Calculated properties

Compound  Symmetry  Case  Method  Result
Sr8Mn7TaSe8O48  C2, No. 5  -  r2SCAN+U  shear modulus 55 GPa; Young modulus 142 GPa
Ba2Zr2Al7Bi  P-3m1, No. 164  -  r2SCAN  weighted surface energy of the Wulff shape 0.74 J/m^2; largest {hkl} Wulff area fraction 38 %; Wulff shape flatness 1.85; elongation of the equilibrium crystal shape 1; sphericity Ψ of the equilibrium particle shape 0.88; E_form (5 nm NP) -0.342 eV atom⁻¹
KBa2NiCl3  P4/mmm, No. 123  neutral vacancy on the Cl sublattice  r2SCAN+rVV10  net magnetic moment of the vacancy supercell relative to the pristine supercell 0.00 μB
CaAcSi2  Amm2, No. 38  -  r2SCAN  mean atomic volume 26.4 Å3/atom